Computed values

## beta-Si3N4 (space group P63/m), Pd on Si's site, charge -2, spin 1, about Cs symmetry, nucleus: Pd with 4 N at 2.03 to 2.06 Å, part of the defect and with the most spin
DD-PBE0 on HSE06 geometries results
remark: transition-metal guests' couplings missed their lab check; the orbital term is left out, and may be large
isotropic hyperfine constant a_iso of palladium-105: 54.0 MHz
anisotropic hyperfine parameter b for ¹⁰⁵Pd (A∥ = a + 2b): -11.0 MHz